Al₃GaIn₄N₈ (No. 6), point defect Sc_In (site 2 of 4), 1 in 8 by DD-r²SCANH → theoretical largest energy gap near the Fermi level 2.729 eV, theoretical energy separation between the highest filled and lowest empty states 2.729 eV
Fe4Pt4Ni (I4/mmm), (100) surface, 12.1 Å film by HSE06 → magnetic moment per atom 1.7 Bohr magnetons per atom
LuO₆ScY₂ (No. 14), (010) surface, 10.9 Å film by HISS → EA 1.6 eV
Al₃As₇Ga₂In₂ (No. 8), point defect Mg_Al (site 3 of 3), 1 in 9 by LDA (remark: doubtful: it includes the strain energy of another functional's geometry) → ΔE_sub 0.5 eV
CaCoH₆Li (No. 216), (110) surface, 9.4 Å film by HSE06 → theoretical E_gap 4.4 eV
Si₂TaZr₃ (No. 42) by HSE06 → theoretical E_gap 0.0 eV
Ag₅In₂Sn₂ (No. 2), (001) surface, 11.2 Å film by PBEsol → vacuum work function 4.1 eV
La2AgSn2 (P4/mbm), (100) surface, 7.6 Å film by rMS-RPBEl → vacuum work function 2.5 eV
V2CdBr6 (C2/m), sheet, 2 layers by HSE12 (remark: not the ground state) → max. atomic spin moment m_s 2.742 μ_B
In6P5As (C2), (100) surface, 18.8 Å film by LDA → EA 4.6 eV
AlN₄NbW₂ (No. 156), (11-20) surface, 6.0 Å film by PBEsol (remark: doubtful: the gap is so narrow that the bands may be crossed or inverted) → theoretical E_gap 0.1 eV
BaSb3 (C2/m), P substituting for Sb (3-fold site), 1 in 24 by r2SCAN → lattice parameter a 10.91 Å, unit cell dimension b 8.610 Å, unit-cell parameter c 6.539 Å, mean distance between the dopant and its 3 nearest neighbours 2.574 Å, change in average atomic volume -1.075 %